DFT results

With HISS+SOC, we obtain for Ta2NbW3 (Cmmm, #65) a calculated band gap of 0.00 eV. Calculations on Ba2AgAu4Sb3 (P-4m2, #115) with r2SCAN yield a calculated band gap of 0.00 eV.